Computed values

formula & space group & theory & result & lab value \\
\hline
Sc2Ni2Sn & Immm & r²SCAN & density 6.33 g/cm³; energy above competing phases 29 meV/atom; cohesive energy 4.70 eV/atom; states at Fermi level 0.62 per eV per atom & - \\
tetragonal indium monoxide & I4/mmm, No. 139 & r²SCAN & density 5.97 g/cm³; energy above competing phases -5 meV/atom; cohesive energy 4.17 eV/atom & - \\
monoclinic lithium tetrafluoroaluminate & P2$_{1}$/c, No. 14 & r²SCAN & density 3.15 g/cm³; energy above competing phases 9 meV/atom; cohesive energy 5.09 eV/atom & - \\
monoclinic Bi$_{2}$Sb$_{2}$SI$_{2}$ & C2/m, No. 12 & r2SCAN+D4 & density 6.26 g/cm³ & - \\
Hg(ClO2)Br & P1 & r²SCAN & density 4.82 g/cm³; cohesive energy 1.85 eV/atom & - \\
monoclinic LiMg$_{2}$InS$_{4}$ & P2/m, No. 10 & r²SCAN & density 3.43 g/cm³; energy above competing phases 67 meV/atom; cohesive energy 3.74 eV/atom & - \\
monoclinic KCu$_{2}$NbS$_{4}$ & P2, No. 3 & r2SCAN+rVV10 & density 3.29 g/cm³; energy above competing phases 17 meV/atom; cohesive energy 4.49 eV/atom & - \\
tetragonal tin(II) iodide & I4$_{1}$/amd, No. 141 & r2SCAN+rVV10 & density 5.02 g/cm³; cohesive energy 2.61 eV/atom & SnI2 (C2/m): density 5.28 g/cm³ (298 K), cohesive energy 2.27 eV per atom (heats of formation) \\
orthorhombic BeAlB$_{4}$ & Cmmm, No. 65 & GGA-PBE & density 2.73 g/cm³; energy above competing phases 125 meV/atom; cohesive energy 5.27 eV/atom; states at Fermi level 0.13 per eV per atom & - \\
La2O2(C4O4) & C2/m & r2SCAN+rVV10 & density 4.41 g/cm³; energy above competing phases 306 meV/atom; cohesive energy 6.66 eV/atom & - \\
monoclinic KSbS$_{2}$ & C2/c, No. 15 & r²SCAN & density 3.13 g/cm³; energy above competing phases -30 meV/atom; cohesive energy 3.20 eV/atom & density 3.26 g/cm³ (monoclinic, X-ray density) \\
cubic CsClO4 & F-43m & r²SCAN & density 3.14 g/cm³; energy above competing phases 32 meV/atom; cohesive energy 2.96 eV/atom & CsClO4 (phase not stated): density 3.327 g/cm³ (277 K, orthorhombic) \\
LiCa2PtN2 & Pmmm & GGA-PBEsol & density 5.36 g/cm³; states at Fermi level 0.15 per eV per atom & - \\
monoclinic mercuric oxide & C2/c, No. 15 & r2SCAN+rVV10 & density 11.20 g/cm³; energy above competing phases -413 meV/atom; cohesive energy 2.24 eV/atom & HgO (Pnma): cohesive energy 2.0797 eV per atom (enthalpy of atomisation at 298.15 K); HgO (montroydite, orthorhombic, Pnma): density 11.14 g/cm³ \\
hexagonal Tc$_{3}$B$_{4}$C & P$\bar{6}$m2, No. 187 & r²SCAN & density 7.88 g/cm³; energy above competing phases 81 meV/atom; cohesive energy 6.70 eV/atom; states at Fermi level 0.29 per eV per atom & - \\
trigonal K$_{4}$Cl & P$\bar{3}$m1, No. 164 & GGA-PBE & density 1.11 g/cm³; energy above competing phases 43 meV/atom; cohesive energy 1.74 eV/atom; states at Fermi level 0.51 per eV per atom & - \\